Q: What does HSE06 on r2SCAN geometries give for a Zn atom (bonded to 5 O; 3.76 Å from the defect) at an O vacancy (charge 0; the missing O was bonded to 2 In and 1 Zn; nearest metals In at 1.6 Å, In at 1.7 Å, Zn at 2.2 Å, Ga at 3.2 Å and Zn at 3.3 Å) in amorphous InGaZnO4 of low density (5.24 g/cm³) (remark: such values missed their lab check; a learned potential made the glass)?
A: The ⁶⁷Zn NQCC (C_Q) is -31.0 MHz.

Q: What does DFT-r2SCAN give for a Zn atom (neighbours O at 1.94, 1.96 and 1.97 Å; H at 1.74 Å; nearest metal Zn at 3.03 Å; 1.74 Å from the defect) at an O vacancy holding one H (charge +1; as H on metal; the missing O was bonded to 1 In and 3 Zn; nearest metals Zn at 1.9 Å, In at 2.1 Å, Zn at 2.3 Å, Zn at 2.8 Å and Zn at 3.2 Å) in amorphous ternary oxide containing indium and zinc in a mole ratio of 1 to 3 (remark: such values missed their lab check; a learned potential made the glass)?
A: The ⁶⁷Zn NQCC (C_Q) is 22.8 MHz and the η_Q is 0.51.

Q: What does DFT-r2SCAN give for a Zn atom (bonded to 4 O at 1.98 to 2.05 Å) in amorphous 1:1:4 indium-gallium-zinc oxide (defect-free, quenched sample 3) (remark: such values missed their lab check; a learned potential made the glass)?
A: The ⁶⁷Zn NQCC (C_Q) is 13.0 MHz and the η_Q is 0.81.

Q: What does LAK on r2SCAN geometries give for a Zn atom (bonded to 4 O; 3.55 Å from the defect) at interstitial H (charge -1; as H on metal; nearest metals Zn at 1.7 Å, Zn at 1.8 Å, In at 2.8 Å, Zn at 2.9 Å and Zn at 3.1 Å) in amorphous In-Zn oxide (In:Zn = 1:1) (remark: such values missed their lab check; a learned potential made the glass; usually not the lowest form at this charge)?
A: The ⁶⁷Zn NQCC (C_Q) is 43.8 MHz.

Task: estimate the LAK on r2SCAN geometries result for a Zn atom (bonded to 4 O; 3.21 Å from the defect) at interstitial H (charge +1; as a hydroxyl; nearest metals Zn at 2.2 Å, Zn at 2.3 Å, Zn at 2.4 Å, In at 2.8 Å and In at 2.9 Å) in amorphous 5:1:6 indium-gallium-zinc oxide (remark: such values missed their lab check; a learned potential made the glass; the sign means little, as η is near 1).
Answer: ⁶⁷Zn NQCC (C_Q) -22.8 MHz

Q: What does HSE06 on r2SCAN geometries give for a Zn atom (bonded to 4 O; 3.22 Å from the defect) at an O vacancy holding one H (charge +1; as H on metal; the missing O was bonded to 3 In and 1 Ga; nearest metals In at 2.0 Å, In at 2.2 Å, In at 2.3 Å, Ga at 2.8 Å and Zn at 3.2 Å) in amorphous In-Ga-Zn oxide (In:Ga:Zn = 3:1:2) (remark: such values missed their lab check; a learned potential made the glass)?
A: The ⁶⁷Zn NQCC (C_Q) is 13.2 MHz.

Q: What does LAK on r2SCAN geometries give for a Zn atom (neighbours O at 1.85, 1.88 and 1.95 Å; nearest metal Zn at 2.90 Å; 2.43 Å from the defect) at an O vacancy (charge +2; the missing O was bonded to 2 In and 2 Zn; nearest metals In at 2.2 Å, Zn at 2.3 Å, Zn at 2.4 Å, In at 2.6 Å and Zn at 3.4 Å) in amorphous ternary oxide containing indium and zinc in a mole ratio of 1 to 2 (remark: such values missed their lab check; a learned potential made the glass; includes a lasting rearrangement of the glass)?
A: The ⁶⁷Zn NQCC (C_Q) is 54.4 MHz and the η_Q is 0.43.

Q: What does HSE06 on r2SCAN geometries give for a Zn atom (with a share of the trapped electrons; neighbours O at 1.95, 2.00 and 2.09 Å; nearest metal Zn at 2.50 Å; 1.59 Å from the defect) at an O vacancy (charge 0; the missing O was bonded to 1 In, 1 Ga and 2 Zn; nearest metals Zn at 1.6 Å, Ga at 1.8 Å, Zn at 1.8 Å, In at 2.9 Å and Zn at 3.4 Å) in amorphous 2:1:2 indium-gallium-zinc oxide (remark: such values missed their lab check; a learned potential made the glass)?
A: The ⁶⁷Zn NQCC (C_Q) is 15.2 MHz and the η_Q is 0.51.